DFT results

Crystal & Symmetry & Case & Method & Result & experimental value \\
\hline
BiAlCl$_6$ & R3 & - & DFT-r2SCAN & crystal density 3.32 g/cm³; energy above the convex hull of competing phases 26 meV atom⁻¹; cohesive energy of the solid 3.16 eV per atom & - \\
Cd$_4$Mn$_8$Se$_3$S$_9$ & P-4m2 & - & DFT-r2SCAN & crystal density 4.18 g/cm³; energy above the convex hull of competing phases 16 meV atom⁻¹; cohesive energy of the solid 3.66 eV per atom & - \\
PdSn2O6 & P42/mnm & - & DFT-r2SCAN & crystal density 6.99 g/cm³; cohesive energy of the solid 4.45 eV per atom & - \\
BaIn$_2$Te$_4$ & Cccm & - & r2SCAN+rVV10 & crystal density 5.51 g/cm³; energy above the convex hull of competing phases -56 meV atom⁻¹; cohesive energy of the solid 3.46 eV per atom & - \\
TiVOs$_6$B$_{16}$ & R3m & - & DFT-r2SCAN & crystal density 10.93 g/cm³; energy above the convex hull of competing phases 68 meV atom⁻¹; cohesive energy of the solid 6.86 eV per atom; density of states at the Fermi level 0.27 per eV per atom & - \\
Li$_2$CuSn & F-43m & - & DFT-r2SCAN & crystal density 5.32 g/cm³; energy above the convex hull of competing phases -11 meV atom⁻¹; cohesive energy of the solid 2.91 eV per atom; density of states at the Fermi level 0.25 per eV per atom & - \\
Ag2TiS3 & P31m & - & r2SCAN+rVV10 & crystal density 5.08 g/cm³; energy above the convex hull of competing phases 41 meV atom⁻¹; cohesive energy of the solid 4.18 eV per atom & - \\
LaCrO3 & Pnma & - & DFT-r2SCAN & crystal density 6.76 g/cm³; energy above the convex hull of competing phases -128 meV atom⁻¹; cohesive energy of the solid 6.37 eV per atom & density = 6770 kg/m³, or 6.77 g/cm³ (298 K, from lattice constants) \\
CuAl$_4$ & I4/mmm & - & DFT-PBEsol & crystal density 3.81 g/cm³; energy above the convex hull of competing phases 36 meV atom⁻¹; density of states at the Fermi level 0.36 per eV per atom & - \\
BaGe$_2$Te$_2$Se$_3$ & I4$_1$/amd & - & r2SCAN+rVV10 & crystal density 5.09 g/cm³; cohesive energy of the solid 3.66 eV per atom & - \\
CsMgZnBiSe & C222$_1$ & - & DFT-r2SCAN & crystal density 5.30 g/cm³; energy above the convex hull of competing phases 45 meV atom⁻¹; cohesive energy of the solid 2.54 eV per atom & - \\
Sr$_9$Cd$_4$Bi$_8$Te & Pbam & - & r2SCAN+rVV10 & crystal density 6.66 g/cm³; energy above the convex hull of competing phases 19 meV atom⁻¹; cohesive energy of the solid 3.05 eV per atom & - \\
MgAlNOF6 & Ima2 & - & r2SCAN+rVV10 & crystal density 2.65 g/cm³; energy above the convex hull of competing phases 11 meV atom⁻¹; cohesive energy of the solid 4.72 eV per atom & - \\
Au3NbTe3Se & R3m & - & r2SCAN+rVV10 & crystal density 8.16 g/cm³; cohesive energy of the solid 3.82 eV per atom & - \\
PbP & Pmma & - & DFT-r2SCAN & crystal density 6.93 g/cm³; energy above the convex hull of competing phases 23 meV atom⁻¹; density of states at the Fermi level 0.25 per eV per atom & - \\
CsKSb & R-3m & - & r2SCAN+rVV10 & crystal density 3.67 g/cm³; cohesive energy of the solid 2.07 eV per atom & - \\
mitrofanovite Pt$_3$Te$_4$ & R-3m & - & r2SCAN+rVV10 & crystal density 10.97 g/cm³; energy above the convex hull of competing phases -6 meV atom⁻¹; cohesive energy of the solid 4.46 eV per atom; density of states at the Fermi level 0.29 per eV per atom & - \\
ZnGaON & P3m1 & - & DFT-r2SCAN & crystal density 5.91 g/cm³; energy above the convex hull of competing phases -9 meV atom⁻¹; cohesive energy of the solid 4.11 eV per atom & - \\
Y$_2$SnS$_4$ & R-3m & - & DFT-r2SCAN & crystal density 3.87 g/cm³; energy above the convex hull of competing phases 124 meV atom⁻¹; cohesive energy of the solid 5.07 eV per atom & - \\
Ti2NbRe & F-43m & - & DFT-r2SCAN & crystal density 9.47 g/cm³; cohesive energy of the solid 6.07 eV per atom; density of states at the Fermi level 0.57 per eV per atom & - \\
Ti$_5$Cu$_4$B$_8$ & Immm & - & DFT-r2SCAN & crystal density 5.83 g/cm³; energy above the convex hull of competing phases 25 meV atom⁻¹; cohesive energy of the solid 6.00 eV per atom; density of states at the Fermi level 0.22 per eV per atom & - \\
OsPTe & P21/c & - & r2SCAN+rVV10 & crystal density 10.34 g/cm³; cohesive energy of the solid 5.32 eV per atom & - \\
TlI-type silver chloride & - & - & DFT-r2SCAN & crystal density 5.83 g/cm³; energy above the convex hull of competing phases 30 meV atom⁻¹; cohesive energy of the solid 2.70 eV per atom & AgCl (Fm-3m): cohesive energy = 127 kcal/mol; AgCl (chlorargyrite, Fm-3m): density = 5.556 g/cm³ (printed as specific gravity) \\
CuPtO$_2$ & Pmna & - & r2SCAN+U & crystal density 10.14 g/cm³; energy above the convex hull of competing phases 30 meV atom⁻¹ & - \\
TlSbO2 & Pbcm & - & DFT-PBEsol & crystal density 7.41 g/cm³; energy above the convex hull of competing phases -11 meV atom⁻¹ & - \\
Sr$_4$AgHgSnSb & P4/mmm & - & DFT-r2SCAN & crystal density 5.87 g/cm³; energy above the convex hull of competing phases 50 meV atom⁻¹; cohesive energy of the solid 2.81 eV per atom; density of states at the Fermi level 0.03 per eV per atom & - \\
GdReB$_2$ & Pnma & - & r2SCAN+rVV10 & crystal density 11.91 g/cm³; cohesive energy of the solid 6.74 eV per atom; density of states at the Fermi level 0.141 per eV per atom & - \\
Ca$_4$Pb$_3$Ti$_3$Ta$_5$O$_{24}$F$_3$ & P1 & - & DFT-r2SCAN & crystal density 6.71 g/cm³; energy above the convex hull of competing phases 38 meV atom⁻¹; cohesive energy of the solid 6.46 eV per atom & - \\
CdPdO$_3$ & Cmcm & - & r2SCAN+rVV10 & crystal density 8.07 g/cm³; cohesive energy of the solid 3.73 eV per atom & - \\
Tl$_4$RaSe$_7$ & Cmm2 & NSP calculation & r2SCAN+rVV10 & crystal density 7.24 g/cm³; cohesive energy of the solid 3.06 eV per atom & - \\
K$_{11}$Bi$_5$O$_{12}$ & P1 & - & r2SCAN+rVV10 & crystal density 4.72 g/cm³; energy above the convex hull of competing phases 46 meV atom⁻¹; cohesive energy of the solid 3.51 eV per atom & - \\
ReRuOsB$_6$ & Ama2 & - & DFT-HSE06 & crystal density 11.31 g/cm³; energy above the convex hull of competing phases 12 meV atom⁻¹ & - \\